compound  case  functional  remark  shortest bond from adsorbate Mo to surface Mo [Å]  shortest bond from adsorbate Cl to surface Mo [Å]  longest Mo-Cl bond length within the adsorbate [Å]
MoCl5 adsorbed on Mo(110) precovered with 5.3 Cl per nm²  1.12 nm² cell  rev-vdW-DF2  the layer rearranges into a higher form than its reference, and a lower one may exist; it may split as it lands  2.74  2.45  2.47